Calculated properties

r2SCAN run on zirconium trichloride (P6_3/mcm) finished: energy required to separate the solid into free neutral atoms = 4.43 eV atom⁻¹